Within r2SCAN+D3(BJ), monoclinic ordered NiSe1.5S0.5 (space group C2/m) ((010) in-plane biaxial strain of +0.75%) is found to have a d_max from Ni to its first coordination shell of 2.401 Å and a (010) out-of-plane strain of -0.392 %.
Within DFT-PBEsol, monoclinic intermetallic MnCoPd2Ni2 (space group P2/m) (uniaxial [010] strain of +1.5%) is found to have a d_max from Ni to its first coordination shell of 2.931 Å and a mean transverse strain ε_trans of -0.520 %.
Within DFT-PBEsol, monoclinic intermetallic FeCoPdNi (space group P2/m) ((001) in-plane biaxial strain of +1%) is found to have a d_max from Ni to its first coordination shell of 2.637 Å and a (001) out-of-plane strain of -0.583 %.
Ti5Co6Ni (space group Immm) was studied in DFT-r2SCAN, where its d_max from Ni to its first coordination shell equals 2.654 Å.
orthorhombic intermetallic PtCo2PdNi4 (space group Pmmm) was studied in DFT-PBEsol, where its d_max from Ni to its first coordination shell equals 2.546 Å.
gamma-MoNi3 ((010) in-plane biaxial strain of -2.4%) was studied in DFT-r2SCAN, where its d_max from Ni to its first coordination shell equals 2.564 Å and its (010) out-of-plane strain equals 2.215 %.
Within DFT-r2SCAN, Fe7Ni (space group Pmmm) (-0.75% biaxial strain in the (001) plane) is found to have a d_max from Ni to its first coordination shell of 2.474 Å and a (001) out-of-plane strain of 0.595 %.
Within DFT-PBEsol, monoclinic intermetallic Co4NiPt4Cu (space group Cm) (under 1.5 GPa pressure) is found to have a d_max from Ni to its first coordination shell of 2.769 Å and a volume change of -0.614 %.
orthorhombic intermetallic Co3Ni3Cu2 (space group Pmn2_1) was studied in DFT-PBEsol, where its d_max from Ni to its first coordination shell equals 2.502 Å.
Within DFT-r2SCAN, orthorhombic intermetallic Fe4Co2PtNi3 (space group Amm2) is found to have a d_max from Ni to its first coordination shell of 2.616 Å.
orthorhombic zirconium nickel oxide Zr3NiO (space group Cmcm) (uniaxial [100] strain of +1%) was studied in DFT-r2SCAN, where its d_max from Ni to its first coordination shell equals 2.665 Å and its mean transverse strain ε_trans equals -0.282 %.
monoclinic intermetallic Fe3Co2Ni7 (space group C2) ((001) in-plane biaxial strain of +1%) was studied in DFT-PBEsol, where its d_max from Ni to its first coordination shell equals 2.504 Å and its (001) out-of-plane strain equals -0.532 %.
Within DFT-PBEsol, orthorhombic intermetallic MnPt4CoNi3 (space group Imm2) ((001) in-plane biaxial strain of +1%) is found to have a d_max from Ni to its first coordination shell of 2.764 Å and a (001) out-of-plane strain of -0.811 %.
orthorhombic intermetallic MoNiAg2Al6 (space group Amm2) (under 3 GPa pressure) was studied in DFT-r2SCAN, where its d_max from Ni to its first coordination shell equals 2.813 Å and its volume change equals -2.261 %.
Within DFT-PBEsol, monoclinic intermetallic RhCo2Ni8 (space group C2/m) ((010) in-plane biaxial strain of -2.4%) is found to have a d_max from Ni to its first coordination shell of 2.524 Å and a (010) out-of-plane strain of 2.793 %.
Within DFT-PBEsol, monoclinic intermetallic Co4Ni3Cu (space group P2/m) (uniaxial [010] strain of -2%) is found to have a d_max from Ni to its first coordination shell of 2.495 Å and a mean transverse strain ε_trans of 0.542 %.
Ni3B2 (space group Immm) was studied in DFT-r2SCAN, where its d_max from Ni to its first coordination shell equals 2.765 Å.
orthorhombic intermetallic NbNi2 (space group Immm) was studied in DFT-r2SCAN, where its d_max from Ni to its first coordination shell equals 2.755 Å.
Within DFT-r2SCAN, monoclinic intermetallic Ni3Cu7 (space group C2/m) ((010) in-plane biaxial strain of +1%) is found to have a d_max from Ni to its first coordination shell of 2.544 Å and a (010) out-of-plane strain of -1.404 %.
orthorhombic intermetallic Mo2WCo5Ni4 (space group Pmm2) (under 4 GPa pressure) was studied in DFT-r2SCAN, where its d_max from Ni to its first coordination shell equals 2.571 Å and its volume change equals -1.408 %.
monoclinic intermetallic Co2Ni3Pd3 (space group P2/m) (uniaxial [010] strain of -2%) was studied in DFT-PBEsol, where its d_max from Ni to its first coordination shell equals 2.743 Å and its mean transverse strain ε_trans equals 0.624 %.
orthorhombic scandium nickel germanide Sc2Ni2Ge3 (space group Cmcm) was studied in DFT-r2SCAN, where its d_max from Ni to its first coordination shell equals 2.883 Å.
Within DFT-r2SCAN, Ni6Cu5Al (space group Immm) (+1% uniaxial strain along [010]) is found to have a d_max from Ni to its first coordination shell of 2.523 Å and a mean transverse strain ε_trans of -0.438 %.
Within DFT-PBEsol, monoclinic intermetallic FeCoPd4Ni10 (space group C2/m) (uniaxial [010] strain of -0.5%) is found to have a d_max from Ni to its first coordination shell of 2.614 Å and a mean transverse strain ε_trans of 0.176 %.